Calculated properties

ordered Sc₀.₅Ga₀.₅N (R3̄m), uniaxially strained by -1% along [0001]
functional: r2SCAN meta-GGA
theoretical smallest direct gap: 3.340 eV

SrCaBi₄O₈ (Cm)
functional: MGGAC
theoretical smallest direct gap: 3.551 eV

ordered Ge₀.₇₅Si₀.₂₅ (P3m1)
functional: GW (G₀W₀@HSE06)
theoretical smallest direct gap: 0.972 eV

ordered Cd₀.₇₅Zn₀.₂₅Se (I4̄2m)
functional: DD-RSH-CAM
theoretical smallest direct gap: 2.045 eV

ordered Sc₀.₅Al₀.₅N (P3m1), at 2.5 GPa
functional: GW (G₀W₀@HSE06)
theoretical smallest direct gap: 5.025 eV

Cd3BeS3Te (R3m)
functional: HSE06 hybrid DFT
theoretical smallest direct gap: 2.049 eV

LiCdP (R3̄m)
functional: GW (G₀W₀@PBEsol)
theoretical smallest direct gap: 1.435 eV
measured: LiCdP (half-Heusler, F-43m): band gap 1.3 eV

B3 BeS, under biaxial strain of +2% in the (111) plane
functional: DFT-LDA
theoretical smallest direct gap: 5.044 eV